First-principles data

crystal	symmetry	theory	remark	E_pl of the lowest plasmon mode (best-conducting or average polarization) [eV]
Li8Pb3	R-3m	r²SCAN+rVV10, for the best-conducting or the mean polarisation	above a zero of ε1 at 1.88 eV that is too damped to count	11.66